DFT results

orthorhombic manganese chromium molybdenum oxide Mn₂CrMo₂O₁₂ (Pbcn, #60) / r2SCAN meta-GGA / volumetric mass density 3.45 g/cm^3 / formation energy with respect to competing phases 74 meV atom⁻¹ / cohesive energy (E_coh) 5.25 eV per atom
monoclinic lanthanum chromium ruthenium oxide La₂CrRuO₆ (P2₁/c, #14) / r2SCAN meta-GGA / volumetric mass density 7.18 g/cm^3 / cohesive energy (E_coh) 6.24 eV per atom
hexagonal niobium aluminum antimonide Nb₅AlSb₃ (P6₃/mcm, #193) / r2SCAN meta-GGA / volumetric mass density 8.49 g/cm^3 / formation energy with respect to competing phases 198 meV atom⁻¹ / cohesive energy (E_coh) 5.02 eV per atom / DOS at EF 0.92 per eV per atom
rhombohedral GdBO₃ (R-3c, #167) / r2SCAN meta-GGA / volumetric mass density 5.78 g/cm^3 / formation energy with respect to competing phases 43 meV atom⁻¹ / cohesive energy (E_coh) 7.01 eV per atom
tetragonal TlCuMgCdS₄ (I-4, #82) / r2SCAN+rVV10 / volumetric mass density 4.85 g/cm^3 / formation energy with respect to competing phases 40 meV atom⁻¹ / cohesive energy (E_coh) 3.48 eV per atom
LaRu (Cmcm) / r2SCAN meta-GGA / volumetric mass density 7.67 g/cm^3 / formation energy with respect to competing phases 97 meV atom⁻¹ / cohesive energy (E_coh) 5.26 eV per atom / DOS at EF 0.77 per eV per atom
orthorhombic potassium beryllium phosphide KBe₄P₃ (Cmcm, #63) / r2SCAN meta-GGA / volumetric mass density 2.38 g/cm^3 / cohesive energy (E_coh) 3.70 eV per atom
tetragonal sodium cobalt fluoride NaCo₇F₁₆ (I422, #97) / r2SCAN+U / volumetric mass density 4.80 g/cm^3 / DOS at EF 0.551 per eV per atom
monoclinic NaSbO₂(OH)₂ (P2₁/c, #14) / r2SCAN+rVV10 / volumetric mass density 4.39 g/cm^3 / formation energy with respect to competing phases 57 meV atom⁻¹ / cohesive energy (E_coh) 3.99 eV per atom
orthorhombic Pt-Cu-Al compound Pt₄CuAl (Cmmm, #65) / DFT (PBEsol) / volumetric mass density 17.13 g/cm^3 / formation energy with respect to competing phases 23 meV atom⁻¹ / DOS at EF 0.53 per eV per atom
cubic Fe-Ir-Be compound FeIr₂Be (Fm-3m, #225) / r2SCAN meta-GGA / volumetric mass density 15.21 g/cm^3 / formation energy with respect to competing phases 20 meV atom⁻¹ / cohesive energy (E_coh) 6.04 eV per atom / DOS at EF 0.35 per eV per atom
tetragonal potassium thallium fluoride KTl₃F₄ (P4/nmm, #129) / r2SCAN+rVV10 / volumetric mass density 7.44 g/cm^3 / formation energy with respect to competing phases 28 meV atom⁻¹ / cohesive energy (E_coh) 3.57 eV per atom
tetragonal cerium holmium protactinium oxide Ce₂Ho₃Pa₃O₁₆ (P-4m2, #115) / HSE06 hybrid DFT / volumetric mass density 9.36 g/cm^3 / formation energy with respect to competing phases 8 meV atom⁻¹
trigonal Ge₂Te₃ (P-31m, #162) / r2SCAN+rVV10 / volumetric mass density 5.92 g/cm^3 / formation energy with respect to competing phases 19 meV atom⁻¹ / cohesive energy (E_coh) 3.14 eV per atom / DOS at EF 0.39 per eV per atom
Y6Pd16Ga7 (Fm-3m) / r2SCAN meta-GGA / volumetric mass density 9.00 g/cm^3 / formation energy with respect to competing phases 4 meV atom⁻¹ / cohesive energy (E_coh) 4.68 eV per atom / DOS at EF 0.58 per eV per atom
Nb3VO6(SO4)4 (P-1) / r2SCAN+rVV10 / volumetric mass density 3.04 g/cm^3 / formation energy with respect to competing phases 37 meV atom⁻¹ / cohesive energy (E_coh) 5.35 eV per atom